{"formula": "reaction ScI2(a) + H(a) → ScI(a) + HI(a) on Sc/Si-terminated (010) ScSi (axis setting c < a < b)", "xc": "RPBE//rev-vdW-DF2", "remark": "close to its periodic image, so may depend on the cell's size; a lower minimum lies just before the saddle; no saddle, and the path may rise further; the top lies below the separated reactants or products", "barrier along the proposed path, relative to the separately adsorbed reactants [eV]": 2.58}
{"formula": "the reaction Al(CH3)2Cl* + CuI* → Al(CH3)2ClI* + Cu* on Al/Cu-terminated η2-CuAl(001) (axes b < c < a)", "xc": "RPBE//rev-vdW-DF2", "remark": "no saddle was found on the path; further bonds break past the saddle", "barrier along the proposed path, relative to the separately adsorbed reactants [eV]": 1.04}